Simulation summary

amorphous SiOₓ with x = 1.5 (modelled as Si44O66), one triplet O2 molecule, at one cell's bottleneck, in a ring of 10 Si and 9 O atoms, centred 2.49 Å from the nearest atom of the undisturbed glass, closest contact O to O 2.65 Å, at the transition state / r²SCAN+rVV10 (remark: the glass is a bond-switching model; the search can miss sites where the gas takes an electron or reacts) / harmonic vibrational frequency of the guest's highest mode with the glass atoms frozen 1640 1/cm / 2nd largest harmonic wavenumber of the guest species with the host immobilized 170 1/cm / harmonic vibrational frequency of the guest's 3rd highest mode with the glass atoms frozen 170 1/cm / rigid-host harmonic frequency ω of guest mode 4 (in descending order of frequency) 160 1/cm / rigid-host harmonic frequency ω of guest mode 5 (in descending order of frequency) 100 1/cm
GaAs (space group F-43m, No. 216), periodically ordered alloy containing 1 N_As per 8 As lattice sites, charge-neutral Ga8As7N cell with F-43m symmetry, under [111] uniaxial tensile stress, remaining stresses zero / DFT-PBEsol (remark: not checked against measurements; the structure may change to another form before the highest stress; earlier instabilities weren't tested) / nominal tensile strain at the stress maximum 19.5 % / solute-induced relative change in the host's ideal strength in tension -19.4 %
MgO (space group Fm-3m), Al on Mg's site next to N on O's site, charge +1, spin 1/2, about C2v symmetry, nucleus: Mg with 5 O at 2.10 to 2.11 Å and 1 N at 2.24 Å, 2.24 Å from the atom with the most spin / DD-PBE0 on HSE06 geometries (remark: the isotropic part lacks core polarization) / ²⁵Mg Fermi contact term a_iso 2.27 MHz / anisotropic ²⁵Mg hyperfine coupling constant b (A∥ = a + 2b) -0.17 MHz
aqueous-phase oxidation of GeF3-SnH3 (a cluster representing GeSn) at the Ge-Sn bond by the HO2⁻ ion, 3 additional explicit water molecules, 1 M etchant, stepwise oxidation / ωB97M-V/SMD//B3LYP-D4 (remark: this method missed its lab check; probably too high, as this functional overestimates saddles with a long O-O bond) / Gibbs energy of the fifth transition state relative to the separated reactants (Ge-O forms, O-O breaks and H transfer, 25 °C) 31.6 kJ/mol